{"formula": "tetragonal Cs₂AuH₅", "sg": "I4mm, No. 107", "xc": "SevenNet-l3i5 (machine-learned potential)", "remark": "without LO-TO splitting", "ω_max(Γ) [cm⁻¹]": 1791}
{"formula": "(1 0 1)-oriented tetragonal MoCo₃Al₂ surface", "sg": "P4/mmm, No. 123", "case": "10.5 Å thick film", "xc": "LDA", "remark": "doubtful: it includes the strain energy of another functional's geometry", "surface energy γ [J/m^2]": 3.17}
{"formula": "HfAg", "case": "(001) film, about 13 Å thick, with Ti for the outermost Hf", "xc": "PBEsol+SOC", "D(E) averaged from about 0.2 eV below to about 0.2 eV above EF [states/eV per atom]": 0.737, "maximum site-projected spin moment [μ_B]": 0.985, "magnitude of the largest atomic orbital magnetic moment [μ_B]": 0.018}
{"formula": "hexagonal Sc₃Ru₂IrAl₃", "sg": "P-62m, No. 189", "xc": "PBEsol", "heat of formation [eV atom⁻¹]": -0.67}
{"formula": "hexagonal SnZnTe₂", "sg": "P6₃mc, No. 186", "xc": "r2SCAN", "remark": "doubtful: it includes the strain energy of another functional's geometry", "heat of formation [eV atom⁻¹]": -0.31}
{"formula": "monoclinic ordered Sn₀.₂Ge₀.₈", "sg": "C2/m, No. 12", "case": "neutral germanium vacancy defect (site 3 of 4), cell size N_atoms = 30", "xc": "r2SCAN", "D(E) averaged from about 0.4 eV below to about 0.4 eV above EF [states/eV per atom]": 0.221}
{"formula": "monoclinic Hf₃TaS₂Se₆", "sg": "P2/m, No. 10", "case": "neutral selenium-on-sulfur antisite, 36-atom cell, μi = μi(pure element)", "xc": "vdW-DF-C09", "remark": "doubtful: it includes the strain energy of another functional's geometry", "defect formation enthalpy ΔHf [eV]": 0.73}
{"formula": "tetragonal La₂MnAu₃Ge₄", "sg": "P-4m2, No. 115", "case": "neutral germanium vacancy defect (site 3 of 3), 30-atom cell, μi = μi(pure element)", "xc": "HSE06", "remark": "doubtful: it includes the strain energy of another functional's geometry", "defect formation enthalpy ΔHf [eV]": 1.56}
{"formula": "tetragonal Y₂PoTe", "sg": "P4/mmm, No. 123", "xc": "rev-vdW-DF2", "bulk modulus B [GPa]": 61}
{"formula": "monoclinic CdZn₅SeTe₅", "sg": "Cm, No. 8", "case": "neutral cadmium-on-zinc antisite (site 3 of 5), 36-atom cell, μi = μi(pure element)", "xc": "PET-MAD-S 1.6 (machine-learned potential)", "defect formation enthalpy ΔHf [eV]": 0.19}
{"formula": "Sr2Rh5Ge4", "sg": "Fmmm", "case": "neutral Ge vacancy, 33-atom cell, from the pure elements", "xc": "MACE-MPA-0 (machine-learned potential)", "defect formation enthalpy ΔHf [eV]": 2.18}
{"formula": "(1 1 0)-oriented tetragonal Nb₅Mo surface", "sg": "P4/mmm, No. 123", "case": "9.2 Å thick film", "xc": "HISS", "D(E) averaged from about 0.2 eV below to about 0.2 eV above EF [states/eV per atom]": 0.759}